Simulation summary

According to MACE-MPA-0 (machine-learned potential), PbZn3 (Pm-3m, #221) has a formation energy of 0.20 eV per atom.

According to GGA-PBEsol, the v_{Sc}[0] defect (site 3 of 3) in InSc6N7 (C2/m, #12) (42-atom cell, from the pure elements) has a formation energy of 9.58 eV.

According to r²SCAN+rVV10, TiSeTe (P3m1, #156) has a density of states within about 0.2 eV of the Fermi level of 0.352 states/eV per atom and a mean Fermi velocity of 4.012 10⁵ m/s.

According to GGA-PBEsol, the (001) surface of rock-salt HfC (Fm-3m) (6.9 Å film) has a work function of 4.02 eV. Experiment gives HfC (Fm-3m) a work function of 3.47 eV (298 K).